Computed values

[r²SCAN+rVV10] Tl3Sc3PaS8 (space group R-3m, no. 166) (remark: may be too low, without LO-TO splitting): highest lattice vibrational frequency = 341 cm-1
[r2SCAN] ordered Ga0.25Al0.75As (space group P-43m, no. 215): highest lattice vibrational frequency = 395 cm-1, highest Γ-point LO phonon wavenumber = 395 cm-1, mean vibrational frequency = 225 cm-1, Debye temperature from the mean lattice vibrational frequency = 432 K, maximum phonon gap = 70 cm-1, ZPVE = 41.9 meV per atom
[r²SCAN+U] La2CoMnO6 (lanthanum cobalt manganite) (space group P21/c, no. 14): highest lattice vibrational frequency = 658 cm-1, mean vibrational frequency = 318 cm-1, Debye temperature from the mean lattice vibrational frequency = 611 K, maximum phonon gap = 17 cm-1, ZPVE = 59.2 meV per atom, constant-volume specific heat capacity at 298 K = 0.411 J g⁻¹ K⁻¹
[r²SCAN+rVV10] InAlSe3 (space group Cmc21, no. 36): highest lattice vibrational frequency = 420 cm-1, highest Γ-point LO phonon wavenumber = 420 cm-1, mean vibrational frequency = 169 cm-1, Debye temperature from the mean lattice vibrational frequency = 324 K, maximum phonon gap = 84 cm-1, ZPVE = 31.4 meV per atom
[r2SCAN] Cs3AlO3 (space group P21/c, no. 14): highest lattice vibrational frequency = 780 cm-1, highest Γ-point LO phonon wavenumber = 780 cm-1, mean vibrational frequency = 248 cm-1, Debye temperature from the mean lattice vibrational frequency = 475 K, maximum phonon gap = 81 cm-1, ZPVE = 46.0 meV per atom
[r2SCAN] MoTe2O7 (space group P21/c): highest lattice vibrational frequency = 988 cm-1, highest Γ-point LO phonon wavenumber = 949 cm-1, mean vibrational frequency = 368 cm-1, Debye temperature from the mean lattice vibrational frequency = 706 K, maximum phonon gap = 47 cm-1, ZPVE = 68.4 meV per atom
[r2SCAN] NaBeAs (space group P63/mmc): highest lattice vibrational frequency = 621 cm-1, highest Γ-point LO phonon wavenumber = 621 cm-1, mean vibrational frequency = 262 cm-1, Debye temperature from the mean lattice vibrational frequency = 503 K, maximum phonon gap = 163 cm-1, ZPVE = 48.8 meV per atom
[r2SCAN] BaMn2AsP (space group I4mm, no. 107): highest lattice vibrational frequency = 308 cm-1, highest Γ-point LO phonon wavenumber = 308 cm-1, mean vibrational frequency = 165 cm-1, Debye temperature from the mean lattice vibrational frequency = 316 K, maximum phonon gap = 21 cm-1, ZPVE = 30.6 meV per atom
[r²SCAN+U] CsNiF3 (space group R-3m): highest lattice vibrational frequency = 463 cm-1, highest Γ-point LO phonon wavenumber = 460 cm-1, mean vibrational frequency = 221 cm-1, Debye temperature from the mean lattice vibrational frequency = 423 K, maximum phonon gap = 22 cm-1, ZPVE = 41.0 meV per atom
[r²SCAN+U] MgAlCrO4 spinel (space group Imma, no. 74): highest lattice vibrational frequency = 775 cm-1, highest Γ-point LO phonon wavenumber = 775 cm-1, mean vibrational frequency = 447 cm-1, Debye temperature from the mean lattice vibrational frequency = 858 K, maximum phonon gap = 0 cm-1, ZPVE = 83.2 meV per atom
[r2SCAN] CrB-type nickel monoboride: highest lattice vibrational frequency = 801 cm-1, mean vibrational frequency = 386 cm-1, Debye temperature from the mean lattice vibrational frequency = 740 K, maximum phonon gap = 104 cm-1, ZPVE = 71.8 meV per atom, constant-volume specific heat capacity at 298 K = 0.530 J g⁻¹ K⁻¹
[r2SCAN] LaIr2O6 (space group P-31m, no. 162): highest lattice vibrational frequency = 682 cm-1, mean vibrational frequency = 342 cm-1, Debye temperature from the mean lattice vibrational frequency = 656 K, maximum phonon gap = 0 cm-1, ZPVE = 63.6 meV per atom, constant-volume specific heat capacity at 298 K = 0.281 J g⁻¹ K⁻¹